DFT results

| Formula | Symmetry | Functional | Surface energy γ [J/m²] |
|---|---|---|---|
| Ag1 In1 S3 Se1 Sn1 (010) | Ima2 | r2SCAN | 0.4 |